DFT results

- gaseous Ir(Me-amd)(CO)2, 10 Pa in 100 Pa of N2, Me-amd: N,N'-dimethylacetamidinate: unimolecular rate theory on ωB97M-V//PBE0-D3(BJ) (remark: this method missed its lab check on main-group rates) log10 of an upper bound on the total one-step unimolecular decomposition rate in s⁻¹ (400 °C) -1.9
- m-hafnium dioxide, defect pair of a W dopant on a Hf site and a Hf vacancy, charge -3, spin 1/2, about C1 symmetry, nucleus: Hf with 7 O at 2.06 to 2.25 Å, 3.48 Å from the atom with the most spin: PBEsol on HSE06 geometries net spin on the atom (in its Voronoi cell) 0.006 electrons
- Ru(CO)5_ads → Ru(CO)4_ads + CO_ads on the Ru(0001) slab (areal density of preadsorbed CO = 7.5 nm⁻²), supercell area of 1.59 nm²: harmonic transition-state theory on RPBE//rev-vdW-DF2 (remark: a ligand is bound by another atom than usual; an adsorbed state may be short-lived; the saddle has no imaginary mode on a rigid slab; may be too fast, as any rise to the separated fragments isn't counted) log10 of the forward rate constant in s⁻¹ (200 °C) 11.9, log10 of the forward rate constant in s⁻¹ (300 °C) 12.3, log10 of the forward rate constant in s⁻¹ (400 °C) 12.5
- reaction 5 Sc(N(CH3)2)3(g) + 9/2 SiCl4(g) → Sc5Si3(s) + 11 CH3NCH2(g) + 3/2 SiCl2(g) + 4 HCN(g) + 4 CH4(g) + 15 HCl(g): ωB97M(2) with measured sublimation enthalpies and rev-vdW-DF2's formation energy of the solid (remark: the same calculation in ωB97M-V missed its lab check) reaction enthalpy at 298 K 26.26 eV
- an extra Ar atom in amorphous Ru50Ta50, mean over cells, without zero-point energy: PBEsol on rescaled r2SCAN geometries (remark: not checked against measurements; a site's energy may be too low, if the glass itself settled; a most stable site has a host atom moved to another place, and a lower one may have been missed; a learned potential made the glass) solution energy at the most stable site (per atom, from Ar gas) 6.02 eV
- atomic N adsorbed on zinc-blende ZnS(110), with one H2S for each top Zn, a third of them split into SH and H, coverage 0.82 per nm², reacted: NSH2 (with H2S from the surface, on Zn): r2SCAN+rVV10 (remark: not checked against measurements; the surface is metastable, as it has a lower form; other products may be lower) reactive adsorption energy from the gas (negative if exothermic) -3.39 eV
- α-cristobalite SiO2(101) with 4.9 F per nm², then modified (O replaced by 2 F: 3.7 per nm²), recoil ejection of OSiF3 from the surface, kick along the outward normal to the group OSiF3 as a whole, which has 1 O-Si bond to the surface and whose O lies 2.54 Å below the highest atom, 1.63 nm² cell at 0 K, one trajectory after a recoil of 13.1 eV: r2SCAN molecular dynamics rise of the OSiF3 (at 11.96 fs) 0.580 Å, rise of the OSiF3 (at 22.94 fs) 1.05 Å, rise of the OSiF3 (at 37.41 fs) 1.57 Å, rise of the OSiF3 (at 53.76 fs) 2.02 Å, rise of the OSiF3 (at 80.18 fs) 2.54 Å, rise of the OSiF3 (at 106.7 fs) 3.01 Å
- Dy2O3 (dysprosium(III) oxide) (Ia-3), Cr dopant on a Dy site, substitutional site 8a, coordination number 6 with O ligands, mean bond length at the site 2.28 Å: r2SCAN with HSE06 band edges (remark: the carriers may be the host's own; a charge may not be stable; this method missed its lab check) highest stable charge 3 e
- the aqueous cleavage of the Zr-N bond of ZrF3-NH2 (a cluster model of the oxidised surface of a nitride of Zr) by HF, 3 further explicit waters, etchant at 1 mol/L, a path on which the metal first binds the new group: PBE0-D3(BJ)/SMD//B3LYP-D4 (remark: this method missed its lab check; the metal has fewer neighbors than in many solids, so may react far more easily than its film; the metal may hold too few waters; ωB97M-V's barriers on metals are below measured ones) Gibbs energy barrier at 25 °C (largest rise from the reactants or any minimum reached first) 45.9 kJ/mol, log10 of the Eyring rate per bond in s⁻¹ (25 °C, 1 mol/L of etchant) 4.7
- β-trisilicon tetranitride, defect pair of a Hf dopant on a Si site and a N vacancy, 3-fold Si-coordinated N site, mean distance 1.74 Å, total magnetic moment 1 μB for q = -2 and 0 μB for q = -3: DD-r2SCAN transition level above valence band (-2/-3) 6.19 eV, transition level below conduction band (-2/-3) 0.76 eV
- WSi2 (tungsten silicide) (I4/mmm), F_i diffusion, fastest direction, in the (001) plane, at 1 bar F2, assuming a dilute solution and no compound formation: RPBE + harmonic transition-state theory on rescaled r2SCAN geometries and vibrations (remark: not checked against measurements) log10 of the permeability in atoms/(m s) (100 °C) -28.8, log10 of the permeability in atoms/(m s) (400 °C) -8.0, log10 of the permeability in atoms/(m s) (800 °C) 1.8
- clean In0.5Ga0.5As(110) surface, recoil ejection of Ga from the surface, outward normal impulse on the gallium atom, bound to the surface via 3 arsenic neighbors and recessed 0.84 Å from the highest atom, 1.46 nm² simulation cell at 0 K: PBEsol on r2SCAN geometries (remark: not checked against measurements) frozen-atom removal energy (to take neutral Ga far away with every atom frozen) 6.08 eV